DFT results

According to r²SCAN, a sheet of GeCrTe3 has a VBM depth below vacuum of 5.20 eV. At the revPBE level, vanadium tantalum molybdenum carbide (V2TaMoC4) (C2/m, monoclinic) shows an electronic DOS in a window of about ±0.2 eV centered on the Fermi energy of 0.455 states/eV per atom. According to PBEsol, NbTa2CN2 (P-6m2) has a calculated band gap of 0.00 eV. At the PBE level, Sn4CuAu3 (P-3m1) (-2% biaxial strain in the (0001) plane) shows a lattice strain Δd/d0 of the (0001) planes of 1.531 %.